{"compound": "Al5As3Sb2", "space_group": "R3m", "method": "PET-OMAD-S (machine-learned potential)", "cell volume per atom [Å³ per atom]": 25.3}
{"compound": "NaICl2", "space_group": "C2/c, monoclinic", "system": "-1% (001) biaxial strain", "method": "MS-B86bl", "cell volume per atom [Å³ per atom]": 35.4}